Simulation summary

PBE predicts that Ga6Al12P3Si2As13 (P3) (far pair) (remark: doubtful: the moment doesn't fit the electron count, so bands are partly filled on this k-mesh) has a M<sub>tot</sub> per cell of 0.789 μ_B and a largest on-site spin moment of 0.044 μ_B.

r²SCAN predicts that a neutral P vacancy in B<sub>3</sub>PSb<sub>2</sub> (P3m1, trigonal) (biaxial ε<sub>∥</sub> = +1% in (0001) ({111} in cubic indices), 54 atoms/cell) has a M<sub>tot</sub> per cell of 1 μ_B and a largest on-site spin moment of 0.235 μ_B.

r²SCAN gives Bi incorporated on the Ti sublattice in trirutile-type Li<sub>2</sub>TiF<sub>6</sub> (1 of 4 replaced) a M<sub>tot</sub> per cell of 1 μ_B and a largest on-site spin moment of 0.141 μ_B.

mBJ gives a neutral I vacancy in Mg<sub>2</sub>AlN<sub>2</sub>I (I-4m2, tetragonal) (cell size N<sub>atoms</sub> = 30) a M<sub>tot</sub> per cell of 1 μ_B and a largest on-site spin moment of 0.014 μ_B.

PBEsol gives N incorporated on the O sublattice (site 3 of 3) in Mg<sub>2</sub>Zn<sub>3</sub>O<sub>5</sub> (Imm2, orthorhombic) (dopant: N, 20%) (remark: doubtful: the moment doesn't fit the electron count, so bands are partly filled on this k-mesh) a M<sub>tot</sub> per cell of 0.750 μ_B and a largest on-site spin moment of 0.374 μ_B.

r2SCAN+D4 predicts that Te substituting for I in demicheleite-(I) (BiSI) (Pnma) (1 in 8) has a M<sub>tot</sub> per cell of 1 μ_B and a largest on-site spin moment of 0.448 μ_B.

PW91 gives N substituting for O (next to 2 Hf) in HfZrO4 (P-4m2) (under -1% of biaxial strain in the (001) plane, 25% N) (remark: doubtful: the moment doesn't fit the electron count, so bands are partly filled on this k-mesh) a M<sub>tot</sub> per cell of 0.685 μ_B and a largest on-site spin moment of 0.465 μ_B.

r2SCAN+D3(BJ) predicts that Sb incorporated on the Te sublattice (site 2 of 3) in Ga<sub>2</sub>TeSe (Cm, monoclinic) (1 of 9 replaced) (remark: doubtful) has a M<sub>tot</sub> per cell of 0.500 μ_B and a largest on-site spin moment of 0.106 μ_B.

vdW-DF predicts that Cl incorporated on the O sublattice (5-fold site) in Ba<sub>2</sub>LaNbO<sub>6</sub> (C2/m, monoclinic) (dopant: Cl, 16.7%) has a M<sub>tot</sub> per cell of 0.991 μ_B and a largest on-site spin moment of 0.665 μ_B.

PBEsol predicts that Si substituting for B in calcite-type ScBO3 (R-3c) (1 in 8) has a M<sub>tot</sub> per cell of 0.999 μ_B and a largest on-site spin moment of 0.231 μ_B.

B3LYP gives Si incorporated on the Al sublattice in ScAlN<sub>2</sub> (P3m1, trigonal) (dopant: Si, 16.7%) (remark: doubtful) a M<sub>tot</sub> per cell of 0.111 μ_B and a largest on-site spin moment of 0.026 μ_B.

LDA gives a neutral S vacancy (site 2 of 3) in HfZrS<sub>3</sub>Se (P3m1, trigonal) (cell size N<sub>atoms</sub> = 24) (remark: doubtful: the moment doesn't fit the electron count, so bands are partly filled on this k-mesh) a M<sub>tot</sub> per cell of 0.746 μ_B and a largest on-site spin moment of 0.092 μ_B.

PBE predicts that Pb incorporated on the In sublattice in Sc<sub>2</sub>InN<sub>3</sub> (P-3m1, trigonal) (1 of 6 replaced) (remark: doubtful) has a M<sub>tot</sub> per cell of 0.188 μ_B and a largest on-site spin moment of 0.034 μ_B.

r²SCAN gives a neutral O vacancy (site 3 of 3) in CrO3 (Ama2) (32-atom cell) a M<sub>tot</sub> per cell of 2 μ_B and a largest on-site spin moment of 0.673 μ_B.

r²SCAN gives Pb incorporated on the Ga sublattice (site 2 of 3) in Ga<sub>3</sub>AlS<sub>6</sub> (R3, rhombohedral) (1 of 9 replaced) (remark: doubtful) a M<sub>tot</sub> per cell of 0.250 μ_B and a largest on-site spin moment of 0.037 μ_B.

SCC-DFTB (tight binding) predicts that neutral interstitial Si in Si-I (cell size N<sub>atoms</sub> = 54) has a M<sub>tot</sub> per cell of 0.000 μ_B and a largest on-site spin moment of 0.000 μ_B.

r²SCAN gives neutral antisite Al on the P sublattice (next to 3 Ga and 1 P) in GaAlP<sub>2</sub> (R3m, rhombohedral) (cell size N<sub>atoms</sub> = 28) a M<sub>tot</sub> per cell of 1.999 μ_B and a largest on-site spin moment of 0.139 μ_B.

PBE predicts that a neutral P vacancy (site 4 of 4) in Al<sub>3</sub>P<sub>2</sub>As (P1, triclinic) (cell size N<sub>atoms</sub> = 24) (remark: doubtful: the moment doesn't fit the electron count, so bands are partly filled on this k-mesh) has a M<sub>tot</sub> per cell of 0.777 μ_B and a largest on-site spin moment of 0.054 μ_B.

PBE+D3(BJ) predicts that Te incorporated on the Br sublattice in CdI2-type MgBr<sub>2</sub> (P-3m1, trigonal) (biaxial ε<sub>∥</sub> = -0.5% on (0001), doping level 1/18) has a M<sub>tot</sub> per cell of 1 μ_B and a largest on-site spin moment of 0.309 μ_B.

PBE predicts that Sb incorporated on the Cd sublattice (site 1 of 4) in Cd<sub>4</sub>Se<sub>3</sub>Te (Cm, monoclinic) (dopant: Sb, 6.25%) (remark: doubtful: the moment doesn't fit the electron count, so bands are partly filled on this k-mesh) has a M<sub>tot</sub> per cell of 0.781 μ_B and a largest on-site spin moment of 0.206 μ_B.

LDA predicts that Nb incorporated on the Ti sublattice in NaLaTi<sub>2</sub>O<sub>6</sub> (I-42m, tetragonal) (dopant: Nb, 25%) (remark: doubtful) has a M<sub>tot</sub> per cell of 0.000 μ_B and a largest on-site spin moment of 0.000 μ_B.

PBEsol+D3 predicts that Ba substituting for La (site 2 of 2) in LiLa4AuO8 (Cmmm) (1 in 8) (remark: doubtful) has a M<sub>tot</sub> per cell of 0.934 μ_B.

LDA gives a neutral As vacancy in Ga4As3P (P-43m) (32-atom cell) (remark: doubtful) a M<sub>tot</sub> per cell of 0.000 μ_B and a largest on-site spin moment of 0.000 μ_B.

PBE predicts that a neutral Ti vacancy (site 1 of 2) in Ti<sub>2</sub>Pt<sub>2</sub>GeSi (P-4m2, tetragonal) (48-atom simulation cell, -0.75% equibiaxial strain parallel to (001)) (remark: doubtful) has a M<sub>tot</sub> per cell of 1.945 μ_B.